Computed values

Crystal; Theory; Remark; Diffusion barrier of interstitial O along [001] [eV]; Diffusion barrier of interstitial O along [3-50] [eV]
O diffusion along the Σ17 (530)[001] symmetric tilt grain boundary in bcc Mo; RPBE; the same calculation in r2SCAN missed its lab check; 0.97; 1.19